Compound, System, Method, Remark, Result
"amorphous mixed oxide of indium, gallium and zinc in the atomic proportions 2:1:2", "Zn atom (neighbours O at 1.97, 1.98, 2.09 and 2.39 Å; H at 1.70 Å; nearest metal In at 3.07 Å; 1.7 Å from the defect) at interstitial H (charge -1; as H on metal; nearest metals Zn at 1.7 Å, Zn at 1.8 Å, In at 3.0 Å, Ga at 3.0 Å and In at 3.2 Å)", r2SCAN, "not checked against measurements; a learned potential made the glass; usually not the lowest form at this charge; without the cell's charged background, about 0.2 eV higher per unit of positive charge; with the core hole its sign may differ", "Zn 1s XPS binding energy shift (initial-state approximation) referenced to the mean of all Zn sites in the defect-free film 0.09 eV; ΔEB(Zn 1s, initial state) with respect to the same site in the defect-free cell 0.31 eV"
(111)-oriented silicon with hydrogen surface termination outside the reaction site, "band of the antisymmetric B-H stretch of BH2 bonded to Si (one mode per cell) at the reacting site after the step BH3(g) → BH2* + H* (at two neighbouring top atoms (bare Si and bare Si)), cell area 1.2 nm²", rev-vdW-DF2, not checked against measurements; the product may have lower forms, IIR per cell (E ⊥ surface) 0.0 km/mol
"yttrium interstitial in hydrogenated SiCN glass, 21 at.% hydrogen", "net charge +1, mean of the cells", r2SCAN, the glass is a bond-switching model, "Bader charge of Y at the transition state of migration 1.97 e; total magnetic moment at the transition state of migration 0.0 Bohr magnetons; d_min(Y–X), X = any atom, migration saddle point 2.02 angstrom; deformation energy of the glass at the diffusion transition state 3.77 eV"
cubic diamond (C), "magnesium–oxygen complex (Mg_{C}–O_{C}), charge 0, spin 1, about Cs symmetry, nucleus: C with 3 C at 1.48 to 1.51 Å and 1 Mg at 1.83 Å, 3.23 Å from the atom with the most spin, mean of 2 alike", HSE06, the ground state is unsure, isotropic ¹³C hyperfine coupling constant 11.0 MHz; anisotropic ¹³C HFC A_aniso (A∥ = A_iso + 2A_aniso) 7.37 MHz; Voronoi spin population of the atom 0.115 electrons; site-projected net spin of s character (PAW sphere) 0.005 electrons; atomic p spin population ρp (PAW sphere) 0.077 electrons
alpha-Al2O3, "zinc–hydrogen complex (Zn_{Al}–H_{i}), charge -1, spin 1/2, about C3 symmetry, nucleus: Al with 6 O at 1.85 to 1.98 Å, 3.68 Å from the atom with the most spin, mean of 3 alike", PBEsol on HSE06 geometries, this charge is never the stable one; the isotropic part lacks core polarization, isotropic hyperfine parameter a for ²⁷Al 8.34 MHz; ²⁷Al dipolar hyperfine coupling b (A∥ = a_iso + 2b) 0.71 MHz
diffusion of S along the Σ9 (221)[1-10] symmetric tilt grain boundary of fcc Ir, -, r2SCAN, this method missed its lab check, "segregation energy, E_seg, with respect to the most stable bulk site in Ir (negative for attraction) -1.55 eV"
reaction C6H6* → cyclo[CCHCHCHCHCH]* + H* on Si/Ti-terminated Ti5Si3(0001), -, rev-vdW-DF2, the program warned about an electronic state, "dTS(C-H), breaking bond 1.58 angstrom; imaginary frequency of the transition state (magnitude, rigid slab) 912 cm⁻¹; Bader charge on the adsorbate in the transition state (net) -1.46 e; ZPE correction to the forward barrier -0.18 eV"
"the third transition state in the aqueous cleavage of the Ge-Si bond of Ge(OH)-Si at a corner of a ten-atom cage cut from silicon and capped with H, as on a (111) face, with Si elsewhere (a cluster model of SiGe) by OH⁻", "3 further explicit waters, etchant at 1 mol/L, associative path; at this point: H transfer", ωB97M-V/SMD//B3LYP-D4, -, intrinsic atomic orbital (IAO) charge on the Ge center 0.86 e; net atomic charge of the leaving Si from IAO population analysis -0.03 e